Calculated properties

When a surface Ir atom (bonded to H and 9 Ir; level with the adsorbate-free surface's top heavy atom; one of 2 alike) beside reacted SiH2(NHtBu)2 (split into C8H20N2Si (on Ir) and 2 × H (on Ir)) on clean (111) surface of iridium (adsorbate coverage of 0.63 per nm²) is calculated with r²SCAN ΔSCF on r²SCAN+rVV10 geometries (remark: its lab check passed, but had no case like this; other products may be lower), the Ir 4f7/2 binding energy (referenced to the Fermi level, calibrated to one measured line) is 60.34 eV, the XPS chemical shift of Ir 4f7/2 from the substrate component is -0.47 eV, the initial-state contribution to the Ir 4f7/2 core-level shift relative to the substrate peak is -0.49 eV and the core-hole screening contribution to the Ir 4f7/2 BE shift relative to the substrate signal is 0.02 eV.